First-principles data

1. HfZr2MoC4 (space group Cm): GGA-PBE minimum nearest-neighbour distance 2.240 Å
2. K₃P (space group P6₃/mmc): r²SCAN (remark: doubtful: it includes the strain energy of another functional's geometry) E_form -0.34 eV/atom
3. Mg3SSe2 (space group P3m1), (11-20) surface, 8.3 Å film: HSE06@PBE CBM depth below vacuum 3.15 eV
4. In₅Al₂As₅Sb₂ (space group R3m), substitutional Si impurity at the Al site (next to 1 As and 3 Sb), 25% Si substitution: DFT-LDA (remark: doubtful) total spin magnetic moment of the cell 0.000 μ_B, largest local spin magnetic moment μ_spin 0.000 μ_B
5. (100) Ru₂CuAl₆ surface (space group C2/m), 12.5 Å thick film: GGA-PBEsol surface energy per unit area 1.74 J/m2
6. HfSn₃Se₈, 2D form: HSEsol (remark: doubtful: it includes the strain energy of another functional's geometry) mixing enthalpy ΔH_mix with respect to SnSe₂ and HfSe₂ in the same 2D structure 41.15 meV atom⁻¹
7. ordered Ge₀.₁₂₅Si₀.₈₇₅ (space group Pm), substitutional P impurity at the Si site (site 4 of 7), 3.57% P substitution: r²SCAN unit-cell parameter a 6.330 Å, unit-cell parameter b 3.869 Å, c lattice constant 6.622 Å, mean distance between the dopant and its 4 nearest neighbours 2.345 Å, volume change per atom -0.597 %
8. 2H-WTe₂, 2D form, 2-layer-thick film: rSCAN VBM depth below vacuum 4.81 eV
9. (001) InSb surface (space group Pa3̄), 7.9 Å thick film: GGA-PBE (remark: doubtful: it includes the strain energy of another functional's geometry) surface energy per unit area 0.26 J/m2
10. Zr₂AlN (space group P6₃/mmc), substitutional In impurity at the Al site, sublattice concentration 1/8: DFT-LDA (remark: doubtful: it includes the strain energy of another functional's geometry) substitutional energy 0.00 eV
11. (110) Al₂Cu surface (space group Immm), 11.3 Å thick film: GGA-PBE mean nearest-neighbour (NN) spacing 2.670 Å, slab thickness between the outermost nuclei 9.104 Å, minimum nearest-neighbour distance 2.633 Å
12. Nb3Sn, (111) film, about 7 Å thick, with Au for the outermost Sn: GGA-PBEsol mean nearest-neighbour (NN) spacing 2.851 Å, vertical height h between the lowest and highest atoms 4.753 Å, nearest-neighbour separation between a substitutional atom and the host film 2.923 Å
13. (010) NiCu₅ surface (space group C2/m), 11.3 Å thick film: SevenNet-0 (machine-learned potential) surface energy per unit area 1.54 J/m2
14. ordered In₀.₅Ga₀.₅AlSe₃ (space group R3), neutral In self-interstitial, cell size N_atoms = 30: DFT-LDA (remark: doubtful) total spin magnetic moment of the cell 0.000 μ_B, largest local spin magnetic moment μ_spin 0.000 μ_B
15. (010) ferroelectric NaNO₂ surface, 5.4 Å thick film: GGA-PBE (remark: doubtful: it includes the strain energy of another functional's geometry) surface energy per unit area 0.31 J/m2
16. AuH₄CoO₄ (space group P1̄), 2D form, 1 layer thick: rVV10 (remark: doubtful: the cells may differ in a second way, such as a distortion that only some of them made, so their differences needn't come from the stated change) unit-cell parameter a 2.907 Å, unit-cell parameter b 6.893 Å
17. Ti2CO (space group R-3m), (10-10) surface, 3.5 Å film: GGA-PBE WF 2.65 eV
18. (112̄0) ordered Ge₀.₇₅Si₀.₂₅ surface (space group R3m), 8.0 Å slab, dangling bonds saturated with H: GGA-PBE VBM depth below vacuum 4.53 eV
19. ordered Si₀.₆₂₅Ge₀.₃₇₅ (space group P4̄3m), substitutional As impurity at the Si site (next to 4 Si), sublattice concentration 1/40: r²SCAN substitutional energy 0.53 eV
20. ordered MgGe₀.₅Si₀.₅N₂ (space group P2₁): MACE-MPA-0 (machine-learned potential) Hill-averaged shear modulus G_H 91.30 GPa, E_VRH 228.9 GPa
21. (010) ordered Sc₀.₅Al₀.₂₅In₀.₂₅N surface (space group Cm), 6.3 Å thick film: r²SCAN+D3(BJ)-ATM VBM depth below vacuum 4.26 eV
22. TaNbMo2Se8 (space group Pmm2): optB88-vdW mean atomic volume 22.4 Å^3/atom
23. TiAl4, (100) film, about 11 Å thick ({210} on the underlying cubic axes), with Ag for the outermost Al: AM05 WF 4.11 eV
24. kesterite Cu₂ZnSnSe₄, neutral Cu antisite on the Sn site, 32-atom cell, μ_i = μ_i(pure element): PET-MAD-S 1.6 (machine-learned potential) energy of formation 1.22 eV
25. CoNiSn₄ (space group P4/mmm): r²SCAN electronic DOS in a window of about ±0.4 eV centered on the Fermi energy 0.351 states/eV per atom
26. Ti₂CN (space group R3̄m), substitutional B impurity at the C site, sublattice concentration 1/7: DFT-LDA unit-cell parameter a 2.988 Å, c lattice constant 14.70 Å, mean distance between the dopant and its 6 nearest neighbours 2.147 Å, volume change per atom 0.750 %
27. (110) Mn₂NiAu surface (space group P4/mmm), 8.3 Å thick film: DFT-LDA magnetic moment 2.08 μ_B/atom
28. AuAl (space group P2₁/m): GGA-PBE electronic DOS in a window of about ±0.2 eV centered on the Fermi energy 0.237 states/eV per atom
29. ordered Sc₀.₅Ga₀.₅N (space group P4/mmm): SevenNet-l3i5 (machine-learned potential) mean atomic volume 10.8 Å^3/atom
30. Ti₃GeO₈ (space group P3m1): GGA-PBEsol highest Γ-point phonon frequency of the simulation cell 1015 cm⁻¹
31. stishovite (SiO₂) (space group P4₂/mnm), (100) surface plane, 10.6 Å thick film: PBE0@PBE VBM depth below vacuum 10.38 eV; vs observed: SiO2 (amorphous): ionisation energy = 9.4 eV
32. ordered In₀.₈Ga₀.₂Sb₀.₄As₀.₆ (space group Cm): SevenNet-0 (machine-learned potential) Hill-averaged shear modulus G_H 15.31 GPa, E_VRH 40.94 GPa, highest Γ-point phonon frequency of the simulation cell 202.5 cm⁻¹, enthalpy of mixing ΔH_mix from the Imm2 end members In₄GaAs₅ and In₄GaSb₅ 7.973 meV atom⁻¹, isotropic Poisson ratio (VRH) 0.337, hardness (Vickers, empirical estimate) 2.312 GPa